crystal  space group  system  theory  remark  work function [eV]
monoclinic Mg2PtAg3O6(100) slab  C2/m, monoclinic  7.6 Å thick layer  DFT (PBEsol)  -  5.5
HfZr2  Cmcm  (001) surface, 10.1 Å film  GAM  -  4.1
orthorhombic Sc2MnRh3(100) slab  Cmmm, orthorhombic  4.4 Å thick layer  HSE06 hybrid DFT  doubtful  4.0
MgPdAu6  Fmmm  (110) surface, 7.0 Å film  DFT (PBEsol)  -  5.1
hexagonal RuCo2Ni(11-20) slab  P-6m2, hexagonal  3.8 Å thick layer  r2SCAN meta-GGA  -  4.4
ScPd4Au  Cmmm  (100) surface, 6.0 Å film  DFT (PBEsol)  -  4.6
Nb3W  R-3m  (0001) surface, 3.7 Å film  DFT-LDA  -  3.5
RuSnSe  -  (010)-oriented film, ≈9-Å-thick layer with the outermost Se substituted by S, indices in the ordered crystal's lattice basis  r2SCAN meta-GGA  -  4.5
CoCrP2  P21/m  (001) surface, 5.8 Å film  HSE06 hybrid DFT  doubtful  5.4
orthorhombic ScAu2Si(001) slab  Cmcm, orthorhombic  6.9 Å thick layer  DFT (PBEsol)  -  4.8
WPt2  Immm  (010) surface, 9.9 Å film  DFT (PBEsol)  -  5.2
tetragonal V4Pd5(001) slab  I4/mmm, tetragonal  5.5 Å thick layer  HSE06 hybrid DFT  -  4.3